Calculated properties

According to LDA, polar orthorhombic (Pca21) HfO2 with Al on 6.25% of the cation sites and Nb on 6.25% of the cation sites (stress-free, one quasi-random Hf28Al2Nb2O64 cell, single domain, axis 1 the long one and 3 along the polarization as counted from fluorite) (remark: not checked against measurements) has an elastic constant C11 of 386 GPa, an elastic constant C22 of 405 GPa, an elastic constant C33 of 400 GPa, an elastic constant C23 of 137 GPa, an elastic constant C13 of 117 GPa and an elastic constant C12 of 151 GPa.